First-principles data

AuInBi in #166 by r²SCAN+rVV10 → bulk modulus 61 GPa
Ta$_{2}$Nb$_{4}$C$_{5}$ in #12 by r2SCAN → ⟨γ⟩_Wulff 1.99 J/m^2, percentage of total facet area from the dominant form in the equilibrium morphology 67 %, degree of flatness of the equilibrium particle shape 1.003, degree of elongation of the equilibrium particle shape 1.04, Wulff crystal sphericity 0.81, energy of formation for a particle 5 nanometres in size -0.493 eV per atom
MgCd$_{2}$O$_{3}$ in #36 by HSE06 with spin-orbit coupling where it matters, over all directions → electron effective mass m* 0.28 m0
LaNi$_{2}$Si(010) slab in #63, spin-restricted by r2SCAN → workfunction 3.96 eV
orthorhombic silicon(IV) sulfide in #72 by HSE06+D3 → total magnetic moment per atom 0.00 μB/atom
cubic barium titanium oxide(211) slab in #221 by band alignment in G0W0 (on r²SCAN's bands) (remark: the crystal distorts in a learned potential) → G₀W₀ ionisation potential (IP) 6.82 eV, G0W0 electron affinity 3.49 eV, G0W0 hole injection barrier from rutile TiO$_{2}$ -1.35 eV, G_0W_0 min(CBO, VBO) vs. rutile TiO$_{2}$ -1.35 eV, G0W0 electron injection barrier from rutile TiO$_{2}$ at the most stable face 1.30 eV; vs experimental value: BaTiO3 (phase not stated): electron affinity = 3.82 eV (conduction band minimum relative to vacuum)
Ag$_{2}$MgSiS$_{4}$ in #121 by HSE06+D3 → theoretical E$_{g}$ (direct) 2.85 eV, crystal density 3.94 g/cm^3, signed distance to the hull of all other phases (positive above) 42 meV/atom
CuSn2As3 in Cc by r2SCAN → minimum site-exchange energy of two unlike atoms 0.81 eV
YZr2N3 in I4/mmm by r2SCAN → total magnetic moment per atom 0.00 μB/atom
SrB$_{2}$S$_{4}$ in #14 by a search for surface states (r²SCAN) → theoretical intrusion of empty surface bands into the bulk gap 0.01 eV, theoretical extension of filled surface states into the gap from the valence band edge 0.00 eV, theoretical combined extension of occupied and unoccupied surface states into the gap 0.01 eV
Li$_{2}$SrI$_{4}$ in #12 by r²SCAN+rVV10 → bulk modulus 14 GPa
LiAs in P21/c by DD-r²SCANH with spin-orbit coupling → theoretical electronic band gap 1.05 eV
Ti$_{2}$P(20$\bar{2}$1) slab in #189 by r2SCAN → surface energy per unit area 2.04 J/m^2
monoclinic F40 In7 Mg8 Ru1 in C2, no. 5 by r2SCAN → bulk modulus 93 GPa
NbNiSi in #62 by r²SCAN+rVV10 → theoretical electronic band gap 0.00 eV
xenotime yttrium(III) phosphate in #141 by r²SCAN+rVV10 → total magnetic moment per atom 0.00 μB/atom
TeSe in #1 by r²SCAN+rVV10 → total magnetic moment per atom 0.00 μB/atom
ScNi$_{27}$Si$_{26}$(111) slab in #221, spin-restricted by r2SCAN (remark: perhaps lowered by a distortion) → surface energy per unit area 0.63 J/m^2
ScIr$_{7}$(111) slab in #225 by the study of adsorption in BEEF-vdW (on RPBE's structures) → Bayesian error estimate σ for the adsorption energy of hydrogen (BEEF-vdW) 0.10 eV, BEEF-vdW ensemble standard deviation of the CH$_{3}$ adsorption energy 0.12 eV, BEEF-vdW ensemble uncertainty in the adsorption energy difference between H and CH$_{3}$ 0.08 eV
Hf$_{3}$Ge$_{2}$ in #127 by r2SCAN → minimum site-exchange energy of two unlike atoms 4.79 eV
KYRuH$_{6}$ in #216 by evGW0 → theoretical electronic band gap 3.94 eV
Y$_{3}$IrO$_{6}$ in #148, N$_\text{O}$ defect by the study of a defect (r²SCAN, against HSE06's band edges) → defect formation energy E$_{f}$ (E$_{F}$ at midgap, most favorable chemical potentials) 3.14 eV
CuCd$_{2}$InSe$_{4}$(10$\bar{1}$) slab in #8 by r²SCAN+rVV10 → surface energy per unit area 0.51 J/m^2
Co2MnGe in Fm-3m by r2SCAN → bulk modulus 212 GPa